Simulation summary

With r2SCAN+rVV10, we obtain for initially bare anatase TiO2(101), after adsorbing 3.4 HCl per nm² (1.16 nm² cell) (remark: from a provisional projection) a mean ICOHP per H-O bond, added H with 1 O neighbors of -9.22 eV and an average H–O ICOBI of added H atoms coordinated to 1 O of 0.76.